{"formula": "Rb3CoH6", "sg": "Fm-3m, #225", "xc": "TASK", "absorption edge at α = 10 μm⁻¹ [eV]": 5.296, "optical reflectance for 589 nm light [%]": 7.306, "refractive index at 589 nm": 1.741, "k (589 nm)": 0.000, "refractive index at 193 nm": 1.223, "k (193 nm)": 1.660}
{"formula": "La8As2Sb2SeS3", "sg": "C2/m, #12", "xc": "PET-OMat-S (machine-learned potential)", "formation energy [eV atom⁻¹]": -1.77}
{"formula": "Cs2HfClBr5", "sg": "I4mm, #107", "case": "on the lattice of Cs2TiClBr5", "xc": "hybrid DFT (HSE06)", "calculated band gap [eV]": 4.36}
{"formula": "Si5Ge4Sn", "sg": "Imm2, #44", "xc": "DFT (r2SCAN)", "volume per atom [Å³/atom]": 22.4}
{"formula": "La2MnAlO6", "sg": "P4/mmm, #123", "xc": "MACE-MPA-0 (machine-learned potential)", "modulus of rigidity (Hill average) [GPa]": 56.22, "aggregate Young's modulus Y (VRH) [GPa]": 152.5, "C11 [GPa]": 306.5, "C12 [GPa]": 92.22, "C13 [GPa]": 129.8, "C33 [GPa]": 271.5}
{"formula": "Ba3Mg2Cu2As4", "sg": "P-3m1, #164", "case": "+1% uniaxial strain along [11-20]", "xc": "B1WC", "calculated smallest valence-to-conduction band gap at the same k-point [eV]": 1.290}
{"formula": "TiPt2S2Se4", "sg": "P3m1, #156", "case": "at 0.5 GPa", "xc": "HSE06+D3(BJ)", "volume per atom [Å³/atom]": 19.0}
{"formula": "β-silver gallium oxide", "xc": "mBJ", "absorption edge at α = 10 μm⁻¹ [eV]": 4.554, "optical reflectance for 589 nm light [%]": 9.120, "refractive index at 589 nm": 1.860, "k (589 nm)": 0.085, "refractive index at 193 nm": 1.860, "k (193 nm)": 0.398}
{"formula": "carbon dioxide (CO2)", "sg": "P4_2/mnm, #136", "case": "at 1 GPa", "xc": "r2SCAN+rVV10", "remark": "doubtful", "length of lattice vector a [angstrom]": 4.066, "volumetric change [%]": -7.016}
{"formula": "LuSeH", "sg": "P-6m2, #187", "xc": "HSE06+BSE", "median of the optical transition energies [eV]": 5.060}
{"formula": "Ba4CaO5", "sg": "I4/m, #87", "xc": "DFT (PBEsol)", "bulk elastic modulus [GPa]": 78}
{"formula": "O'3-sodium nickel oxide", "sg": "C2/m, #12", "xc": "DFT (r2SCAN)", "shortest Na nearest-neighbour distance [angstrom]": 2.304, "longest center-to-vertex distance in the Na coordination polyhedron [angstrom]": 2.341}